Compound, Symmetry, Theory, Result
orthorhombic K2PdP2, Cmcm, derived from perturbation theory for the dielectric response (r2SCAN), highest principal index of refraction 3.13; average Born effective charge of Pd -0.23 e
cubic thallium indium disulfide, Fd-3m, derived from perturbation theory for the dielectric response (r2SCAN), highest principal index of refraction 3.34; average Born effective charge of In 4.49 e
monoclinic TlInSn2S4, C2/m, derived from perturbation theory for the dielectric response (r2SCAN), highest principal index of refraction 3.23; average Born effective charge of In 3.94 e
rhombohedral tungsten disulfide, -, derived from perturbation theory for the dielectric response (r2SCAN), highest principal index of refraction 3.65; average Born effective charge of W -0.37 e
monoclinic molybdenum trioxide, P2_1, derived from perturbation theory for the dielectric response (r2SCAN), highest principal index of refraction 2.48; maximum principal value of the molybdenum Born effective charge tensor 9.15 e
orthorhombic CsPbPSe4, Pnma, derived from perturbation theory for the dielectric response (r2SCAN), highest principal index of refraction 2.57; average Born effective charge of Pb 3.36 e
monoclinic MoO3·H2O, P2_1/c, derived from perturbation theory for the dielectric response (r2SCAN), highest principal index of refraction 2.29; maximum principal value of the molybdenum Born effective charge tensor 8.74 e
orthorhombic TaOCl3, Immm, derived from perturbation theory for the dielectric response (r2SCAN), highest principal index of refraction 2.04; maximum principal value of the tantalum Born effective charge tensor 9.60 e